According to hybrid DFT (HSE06), O_i near the a-ZrO2/a-Al2O3 interface (depth of 5.1 Å in amorphous Al2O3 from interface 2, 2 O neighbor(s) in charge state +2, 3 Al neighbor(s) in charge state -2) (remark: one site in one model; the defect moves or rebonds away from this site; its depth differs with its charge; this method missed its lab check; includes rebonding) has a ΔQ = (Σ m_i ΔR_i²)^½ between charge states +2 and 0 of 19.7 amu^½ Å.
At the LC-ωPBE-D3(BJ)/SMD//B3LYP-D4 level, rupture of the Hf–O linkage of Hf(OH)3-OHf(OH)3 (a molecular model of HfO2) in water on attack by HO2⁻ (whose O–O linkage stays intact) (explicit solvation by 3 further H2O, 1 mol dm⁻³ etchant, mechanism in which the metal first coordinates the new ligand) (remark: this method missed its lab check; in ωB97M-V/SMD it lies below a neighboring minimum, so is no barrier from that side; includes the metal's uptake of water; the metal may hold too few waters; forms with a further bridge, which can be much lower, were left out) shows a Gibbs free energy of TS3 (H transfer) relative to the separated reactants at 25 °C of -150.6 kJ mol⁻¹.